Computed values

(010) Ga4P2AsSb surface (Cm, No. 8), 6.0 Å slab; LDA (remark: doubtful: it includes the strain energy of another functional's geometry); surface energy per unit area: 0.8 J/m²
(010) FeNiB2 surface (Amm2, No. 38), 8.4 Å slab; PBE; net magnetization: 0.2 μ_B/atom
Hf2Ga (I4/mcm, No. 140); r²SCAN; density of states N(E) averaged over approximately E_F ± 0.2 eV: 0.867 states/eV per atom
CuAu-I GaAlAs2; PBEsol; calculated electronic band gap: 1.0 eV
SnC2Si9 (P3, No. 143); MACE-MPA-0 (machine-learned potential); elastic stiffness coefficient c44: 28.57 GPa; largest normal-mode wavenumber at the simulation cell's Brillouin-zone center: 528.6 1/cm; SnSi3–CSi3 mixing energy (P3 endmembers as reference): 25.87 meV atom⁻¹; ν_VRH: 0.278; longitudinal sound speed in the polycrystalline material: 6.031 km/s; isotropic aggregate V_S: 3.342 km/s
(001) ZnBi surface (Pbca, No. 61), 4.1 Å slab; LDA; ionization potential: 4.3 eV
ZrSi2 (C2/c, No. 15), point defect Mo_Zr, substitution level 1/10; PBE; density of states N(E) averaged over approximately E_F ± 0.4 eV: 0.332 states/eV per atom
In4Ga4As3P5 (Amm2, No. 38); PBE; calculated electronic band gap: 0.3 eV